Calculated properties

formula & space group & system & method & remark & result \\
\hline
SiH2(NMe2)2 adsorbed on Si0.5Ge0.5(100)-(2×1), with one H on each dimer atom & - & intact molecule, surface coverage 0.82 nm^-2 & RPBE-D3//r2SCAN+rVV10 & not checked against measurements; one random arrangement of the alloy & adsorption energy (negative if bound) -0.47 eV \\
gas-phase ion-pair formation e⁻ + InH2(NMe2) → InH2⁺ + NMe2⁻ + e⁻ & - & - & ωB97M-V//ωB97X-D3(BJ) & not checked against measurements & thermochemical threshold energy at 0 K 8.89 eV \\
a-InGaZnO$_4$ & - & O atom (bonded to 2 In, 1 Ga and 1 Zn; 3.53 Å from the defect) at an O vacancy (charge 0; the missing O was bonded to 1 In and 3 Ga; nearest metals Ga at 1.8 Å, Ga at 2.3 Å, Ga at 2.3 Å, In at 2.4 Å and Ga at 3.6 Å) & LAK on r2SCAN geometries & such values missed their lab check; a learned potential made the glass; it may ionize in a larger cell & quadrupole coupling C_Q of ¹⁷O -2.79 MHz \\
otherwise H-covered Si(110) & - & reaction Al(CH3)3(g) → Al(CH3)2* + CH3* (dissociative adsorption) at two bonded surface atoms (bare Si and bare Si), 1.25 nm² cell & r2SCAN+rVV10 & not checked against measurements & adsorption energy before reaction (negative if bound) -0.81 eV; reaction energy (from the separated reactants to the product) -2.67 eV \\
an adlayer of C6H6 on Mo(110) & - & 1.12 nm² cell & RPBE//rev-vdW-DF2 & not checked against measurements & mean adsorption energy per adsorbate (negative if bound) (0.9 per nm²) -0.94 eV; mean adsorption energy per adsorbate (negative if bound) (1.8 per nm²) -0.84 eV; mean adsorption energy per adsorbate (negative if bound) (2.7 per nm²) -0.36 eV \\
alpha-AlF$_3$ (01$\bar{1}$2) slab with one surplus AlF$_3$ formula unit on the surface & - & reaction Al(Me2amd)2* + F* + H(Me2amd)(g) → Al(Me2amd)3* + HF(g) (Me2amd = N,N'-dimethylacetamidinate) at the added Al atom (originally bonded to 5 F), in-plane supercell area: 1.92 nm2 & rev-vdW-DF2//r2SCAN+rVV10 & not checked against measurements; a state may be metastable & reaction energy of the ligand's uptake 1.04 eV \\
amorphous SiO$_2$ with 4.1 OH groups/nm² & - & O atom (in CO2; bonded to C, and to Si of the surface; accepting an H bond from O) of reacted CO2 (inserted into a surface Si-O bond), surface concentration Γ = 0.69 nm⁻² & PBEsol ΔSCF on r2SCAN+rVV10 geometries & its lab check passed, but had no case like this; one small patch, and a learned potential made the glass; the surface is metastable, as it has a lower form; other products may be lower & core-level O 1s binding energy (from the vacuum level of the adsorbate-free surface, calibrated to one measured line) 539.47 eV; core-level O 1s binding-energy shift (relative to the substrate's own line) 1.31 eV \\
monoclinic HfO2 & P21/c & interstitial Fe, charge +3, spin 3/2, about Ci symmetry, nucleus: O with 1 Fe at 1.81 Å and 3 Hf at 2.19 to 2.29 Å, 1.81 Å from the atom with the most spin, mean of 2 alike & DFT-HSE06 & - & principal ¹⁷O hyperfine value (smallest in size) -3.76 MHz; principal ¹⁷O hyperfine value (middle in size) 4.07 MHz; principal ¹⁷O hyperfine value (largest in size) -8.72 MHz; core-polarization part of the isotropic ¹⁷O hyperfine coupling 2.78 MHz \\
thermal ALD of Ru on Ru(0001) from RuOF4, then CH3CH2I, then H2 & - & doses: 10 Pa for 2 s then 100 Pa for 10 s then 100 Pa for 10 s, with 5 s purges & a mean-field microkinetic model on optB88-vdW//rev-vdW-DF2 (worse than guessing on published processes) & this model missed its lab check; no growth of Ru; that may be false, as this functional puts deposition too far uphill; a gap in growth may be false, as a full layer can jam in the model & net Ru growth per cycle (300 °C) 0.057 atoms/nm² \\
adsorbate-free β-Si$_3$N$_4$(0001) & - & C atom (in C3H8N; bonded to 3 H and N) of the adsorbed product of the step Hf(NEtMe)4 → Hf(NEtMe)3* + NEtMe*, surface concentration Γ = 0.67 nm⁻² & HSE06 ΔSCF on r2SCAN+rVV10 geometries & its lab check passed, but had no case like this; the surface is metastable, as it has a lower form; the product may have lower forms & core-level C 1s binding energy (from the vacuum level of the adsorbate-free surface, calibrated to one measured line) 290.41 eV \\
clean (111) facet of Cu & - & reaction [C6H6N]* + Hf(NO3)4 → NO3* + [C6H6N]Hf(NO3)3 at a full inhibitor layer of aniline (bound by aniline → C6H6N* + ½ H2; 5.4 per nm²), less one molecule per cell,, 1.48 nm² supercell, gas pressure 10 Pa & transition-state theory on rev-vdW-DF2//r2SCAN+rVV10 & not checked against measurements; a higher saddle may lie on the way; a surface atom is drawn up, over an unknown barrier; an unconfirmed saddle; with estimated vibrations & log10 of the rate constant of the reaction from the adsorbed state in s⁻¹ (250 °C) -13.7 \\
a-In$_2$O$_3$ & - & In atom (bonded to 6 O; to 5 O without the defect; 2.90 Å from the defect) at interstitial H (charge -1; as a hydroxyl; nearest metals In at 2.7 Å, In at 2.9 Å, In at 2.9 Å, In at 3.0 Å and In at 3.2 Å) & DFT-r2SCAN & such values missed their lab check, which had only other elements; a learned potential made the glass; the structure isn't a minimum in HSE06; it may ionize in a larger cell; metals trap two of the electrons, and in HSE06 such forms are almost never as stable as charge +1; includes a lasting rearrangement of the glass & quadrupole coupling C_Q of ¹¹⁵In -168 MHz; field-gradient asymmetry η 0.72 \\
gaseous Zr(SiH3)(OMe)3 & - & name: trimethoxo(silyl)zirconium & B2GP-PLYP-D3(BJ)//ωB97X-D3(BJ) & not checked against measurements & vertical ionization energy 8.28 eV; adiabatic ionization energy 7.56 eV; adiabatic electron affinity -0.05 eV; anion vertical detachment energy 0.92 eV \\
SiHF$_3$(ads) on the mixed Mo–Si termination of tetragonal MoSi$_2$(110) & - & - & detailed balance with unit sticking on rev-vdW-DF2 & this method missed its lab check on binding energies & log10 of the desorption rate constant in s⁻¹ (200 °C) 4.7; log10 of the desorption rate constant in s⁻¹ (300 °C) 6.7; log10 of the desorption rate constant in s⁻¹ (400 °C) 8.0 \\
the aqueous cleavage of the Si-O bond of Si(OH)3-OAl(OH)2(H2O) (a cluster model of a silicate of Al) by HF with H3O⁺ & - & 3 further explicit waters, etchant at 1 mol/L, its parts already together, associative path & ωB97M-V/SMD//B3LYP-D4 & this method missed its lab check; includes the metal's uptake of water; the metal may hold too few waters; forms with a further bridge, which can be much lower, were left out & Gibbs energy of the product complex relative to the separated reactants (25 °C) -34.5 kJ/mol \\
Al(C2H5)3 adsorbed on Al/Rh-terminated RhAl(110) & - & - & r2SCAN+rVV10//rev-vdW-DF2 & the same calculation in rev-vdW-DF2 missed its lab check on binding energies & harmonic free energy of adsorption at 10 Pa (200 °C) -0.52 eV; harmonic free energy of adsorption at 10 Pa (300 °C) -0.21 eV; harmonic free energy of adsorption at 10 Pa (400 °C) 0.09 eV \\